Simulation summary

Formula, System, Theory, Result
gaseous [Sc(NEtMe)3]2, -, PBE0-D3(BJ), shortest Sc-N bond length (center to ligand) 1.997 angstrom; longest Sc–N distance from central atom to ligand 2.217 angstrom; intrinsic atomic orbital (IAO) charge of the central Sc atom 1.26 e; Bader partial charge on the Sc centre 1.97 e; spacing between the two central atoms 3.188 angstrom
gaseous Sc(Me-amd)3, "Me-amd: N,N'-dimethylacetamidinato", PBE0-D3(BJ), shortest Sc-N bond length (center to ligand) 2.183 angstrom; longest Sc–N distance from central atom to ligand 2.194 angstrom; intrinsic atomic orbital (IAO) charge of the central Sc atom 1.36 e; Bader partial charge on the Sc centre 2.10 e